{"compound": "Ag3Sr3Zn", "space_group": "C2/m", "method": "r2SCAN meta-GGA", "plasma frequency [eV]": 2.92, "rms Fermi velocity [×10⁵ m/s]": 4.44, "resistivity times mean free path [×10⁻¹⁶ Ω m²]": 27.5, "lowest plasma frequency [eV]": 2.34, "highest plasma frequency [eV]": 3.25, "resistivity times mean free path along best axis [×10⁻¹⁶ Ω m²]": 23.5}
{"compound": "MoNbTa2", "space_group": "P4/mmm", "method": "r2SCAN meta-GGA", "bulk modulus [GPa]": 208}
{"compound": "Ag2Au3Mg4", "space_group": "C2/m", "method": "r2SCAN meta-GGA", "width of hyperbolic range [eV]": 0.00, "mean interband ε2 from 800 to 2500 nm": 32}
{"compound": "Al3BaGa", "space_group": "I4mm", "method": "r2SCAN meta-GGA", "electrons per atom (filled shells, Al 3p)": 2.3, "band centre from the Fermi level (filled shells, Al 3p) [eV]": -3.21}
{"compound": "GeTi", "space_group": "Pnma", "method": "r2SCAN meta-GGA", "unscreened plasma energy of free electrons [eV]": 2.16, "least unscreened plasma energy over polarisations [eV]": 2.09, "lowest plasmon [eV]": 18.43, "sunlight absorbed by an opaque piece [%]": 46, "daylight through a 10 nm film [%]": 29, "width of hyperbolic range [eV]": 0.00}
{"compound": "F6KSr2", "space_group": "Immm", "method": "r²SCAN shifted to the HSE06 gap", "onset of direct absorption at 1 per μm [eV]": 3.05, "theoretical onset above band gap [eV]": 0.24, "onset of direct absorption at 10 per μm [eV]": 5.30, "direct absorption at 589 nm [per μm]": 0.00, "efficiency of an ideal solar cell 0.5 μm thick by direct absorption [%]": 2.7}
{"compound": "LiTl2VBr6", "space_group": "P-1", "method": "HSE06 hybrid DFT", "theoretical least direct gap [eV]": 2.72, "theoretical band gap with spin-orbit coupling [eV]": 2.58}
{"compound": "AlMnV2", "space_group": "Immm", "method": "r2SCAN meta-GGA", "bulk modulus [GPa]": 99}